DFT results

At the DFT (PBEsol) level, trigonal BaSi2 (P-3m1) (-2.25% biaxial strain in the (11-20) plane) (remark: doubtful) shows a directionally averaged resistivity–mean free path product of 18.89 10⁻¹⁶ Ω m².
At the DFT (LDA) level, Zn₂RhTi₃ (P4mm, no. 99) shows an electronic density of states near the Fermi level (within about 0.2 eV) of 0.721 states/eV per atom.